## Sn4GeS5Se5 (space group P3m1, no. 156), Cl replacing S (site 5 of 5), with 6.67% chlorine
DFT-LDA results
calculated gap between filled and empty levels: 0.000 eV

## Sc3Y2N5 (space group Immm, no. 71), C replacing N (site 1 of 3), with 10% carbon
r²SCAN results
calculated gap between filled and empty levels: 0.000 eV

## GeSi2 (space group Cm, no. 8), neutral Ge monovacancy (site 1 of 4), supercell of 36 atoms
GGA-PBE results
calculated gap between filled and empty levels: 0.000 eV

## ZrHfS3Se (space group P3m1), As substituting for Se, 1 in 4
rev-vdW-DF2 results
calculated gap between filled and empty levels: 0.000 eV

## CrBO3 (space group R-3c), Fe substituting for Cr, 1 in 8
r²SCANh results
calculated gap between filled and empty levels: 2.752 eV
net spin moment of the cell: 26 μB
largest spin moment on one atom: 4.016 μB

## SnSi4C5 (space group I-4m2), B substituting for C (site 3 of 3), 20% B
GGA-PBE results
calculated gap between filled and empty levels: 0.000 eV

## KZnBi (space group P4/nmm), Ga substituting for Zn, 25% Ga
PBEsol+D3 results
calculated gap between filled and empty levels: 0.000 eV

## Ti3Se2O4 (space group C2, no. 5), neutral O monovacancy (site 2 of 3), supercell of 27 atoms
HSEsol results
calculated gap between filled and empty levels: 1.783 eV